DFT (r2SCAN) run on Li2TiS3 (P-1, #2) finished: calculated band-gap energy = 1.05 eV
DFT (r2SCAN) run on (11-23)-oriented OsPt7BeSi3 surface (R3m, #160) finished: surface formation energy = 2.06 J/m2
DFT (r2SCAN) run on (100)-oriented BaTaO3 surface (Pm-3m, #221) finished: surface formation energy = 1.28 J/m2
r2SCAN+rVV10 run on CsLa2Ag3Te5 (Cmcm), (010) surface finished: surface formation energy = 0.37 J/m2
DFT (r2SCAN) run on MnCo (Pm-3m) finished: mass per unit volume = 8.25 g cm⁻³, cohesive energy Ec = 4.08 eV atom⁻¹, total DOS at the Fermi energy = 0.738 per eV per atom
DFT (r2SCAN) run on FePdSi (P-62m, #189) finished: mean atomic volume = 13.0 Å³/atom
r2SCAN+rVV10 run on (311)-oriented CsAg surface (Fm-3m, #225) finished: surface formation energy = 0.23 J/m2
DFT (r2SCAN) run on Li2YScCO2 (R3m, #160) (remark: without LO-TO splitting) finished: highest optical phonon frequency at Γ = 681 cm-1
r2SCAN+rVV10 run on indium(III) arsenide (Pbam, #55) finished: E_f = -0.32 eV atom⁻¹ [experiment: InAs (cubic, F-43m): formation enthalpy -58 kJ/mol]
hybrid DFT (HSE06) run on GaRh3O6 (R3, #146) finished: calculated smallest valence-to-conduction band separation at the same k-point = 3.11 eV
first-order quasi-harmonic phonons in HSE06 (with r2SCAN's k-mesh correction) run on ScRh(BO3)2 (R-3, #148) finished: HSE06 equilibrium volume at 300 K with phonon contributions = 9.57 Å³/atom, fraction of the positive contribution to thermal expansion canceled by modes with negative Grüneisen parameters at 300 K (HSE06) = 1 %, lattice thermal expansion coefficient (1/a)(da/dT) at 300 K using HSE06 = 1.5 ppm/K, HSE06 αb at 300 K = 1.5 ppm/K, coefficient of linear thermal expansion αc along c at 300 K calculated with the HSE06 hybrid functional = 9.8 ppm/K, CLTE in the direction of lowest expansion (HSE06, 300 K) = 1.5 ppm/K
DFT (r2SCAN) run on YTe2 (P4/nmm, #129) finished: plasma frequency ωp along a = 6.02 eV, intraband plasma frequency for b-axis polarisation = 6.02 eV, plasma frequency ωp along c = 0.26 eV
DFT (r2SCAN) run on SiO2 (C2/m), (100) surface finished: E_vac − E_VBM = 9.10 eV [experiment: SiO2 (amorphous): ionisation energy 9.4 eV]
DFT (r2SCAN) run on HfTa23C12 (P3m1, #156) finished: G = 151 GPa, elastic modulus (E) = 381 GPa
a learned potential, on a structure that the potential relaxed and DFT didn't run on Mg3GaN (Pm-3m) finished: volume of the MLFF-optimized structure without DFT optimization = 15.52 Å³/atom, E_f (MLIP energy and geometry, not DFT-relaxed) = -0.410 eV atom⁻¹, energy relative to competing phases from a machine-learning potential, on a geometry optimized with the potential but not with DFT = 109 meV/atom
DFT (r2SCAN) run on Ba2PtTiO6 (Fm-3m, #225) finished: E_f = -2.56 eV atom⁻¹
hybrid DFT (HSE06) run on Cd4SeS3 (P-4m2, #115) finished: calculated smallest valence-to-conduction band separation at the same k-point = 1.91 eV
Boltzmann equation in PET-MAD, on a structure that the potential relaxed and DFT didn't run on MgGa2O4 (Fd-3m), temperature: 300 finished: fractional contribution of the wave-like channel to κph at T = 300 K from the BTE using a machine-learning potential (MLP) = 4.48 %, fraction of the scattering of heat-carrying phonons arising from four-phonon (4ph) processes at 300 K in a Boltzmann transport calculation with a machine learning interatomic potential (MLIP) = 2.9 %, mean free path above which phonons carry half of the heat at 300 K (Boltzmann transport, machine-learned potential) = 102.2 nm, MLIP lattice thermal conductivity in the a direction at 300 K from the phonon BTE = 20.77 W/m-K, κL along b at 300 K (BTE, MLIP) = 20.77 W/m-K, lattice thermal conductivity κL in the c direction at 300 K from the phonon BTE with a machine learning interatomic potential = 20.77 W/m-K [experiment: thermal conductivity 16.26 W/(m K) (spinel, single crystal, 298 K)]
AMSET without the carriers' screening of phonons (r2SCAN's bands fitted to HSE06's, with spin-orbit coupling) run on TlCu3S2 (P21/c, #14) finished: ratio of POP to total scattering rate for holes in the pristine crystal at T = 900 K = 97 %, AMSET p-type PF_best/PF_worst at 900 K and the optimal doping for the best axis = 15.6, AMSET best-axis power factor S²σ at optimal hole doping at 900 K = 15.2 μW/(cm K²), electrical conductivity σ computed with AMSET for 10¹⁹ cm⁻³ hole doping at 900 K = 3 S/cm, AMSET-calculated mobility at 900 K for a hole concentration of 10¹⁹ cm⁻³ = 2 cm2/V·s
r2SCAN, harmonic run on Ta2Ru4ZnSn (P4/mmm, #123), element: Sn finished: r2SCAN rms vibrational amplitude of Sn per Cartesian direction at 298 K = 0.054 angstrom
DFT (r2SCAN) run on CsPuO4 (P21/c, #14) finished: E_f = -2.42 eV atom⁻¹
DFT (r2SCAN) run on Mg3Zn3Mn2Mo7ON14 (P3m1) finished: E_f = -0.81 eV atom⁻¹
r2SCAN+rVV10 run on tetragonal TlInSe2 (I4/mcm) finished: B0 = 32 GPa
r2SCAN+D4 run on Bi2GeSe4 (R-3m, #166) finished: mass per unit volume = 6.98 g cm⁻³, decomposition energy (negative if stable) = 28 meV/atom
r2SCANh run on magnesium carbodiimide (R-3m, #166) finished: net spin moment = 0.00 μB/atom
time-dependent r2SCAN run on MoReOsB6 (Ama2, #40) finished: main peak position of the TDDFT energy-loss function = 26.9 eV
r2SCAN+rVV10 run on (611)-oriented Sr4Bi3 surface (I-43d, #220) finished: surface formation energy = 0.62 J/m2
hybrid DFT (HSE06) run on CsZnIn2P3 (Ama2), temperature: 300 finished: largest principal value of the lattice thermal conductivity tensor at 300 K (HSE06, phonon BTE) = 2.57 W/m-K, mean lattice contribution to the thermal conductivity at 300 K with all elements monoisotopic (Boltzmann equation, HSE06) = 2.24 W/m-K, Γ_4ph/Γ_total of heat-carrying phonons (HSE06, 300 K) = 16 %, κ-weighted median phonon MFP (HSE06, BTE, 300 K) = 18.9 nm, lattice thermal conductivity along the a axis at 300 K from the Boltzmann transport equation with HSE06 = 2.57 W/m-K, lattice thermal conductivity along the b axis at 300 K from the Boltzmann transport equation with HSE06 = 2.02 W/m-K
r2SCAN+rVV10 run on MgZnO2 (Pnma) finished: E_f = -2.25 eV atom⁻¹
Boltzmann equation in r2SCAN+rVV10 run on Ga2Te5 (Cmc21) finished: relative coherence contribution to the lattice thermal conductivity at 300 K (BTE, r2SCAN) = 2.76 %, κL,max/κL,min at 300 K (r2SCAN, BTE) = 8.78, smallest principal value of the lattice thermal conductivity tensor at 300 K from the Boltzmann transport equation with r²SCAN = 0.67 W/m-K, mean relative phonon linewidth at 300 K (BTE, r2SCAN) = 1.52 %, average κL at 300 K (BTE, r2SCAN) = 2.63 W/m-K
DFT (r2SCAN) run on Sc4Zr2Si3B3Se3 (P-62m, #189) finished: calculated band-gap energy = 0.00 eV
DFT (r2SCAN) run on MgAgSn (F-43m) finished: difference in %R between polarizations (λ = 633 nm) = 0 points, red-green coordinate a* minus yellow-blue coordinate b* = 33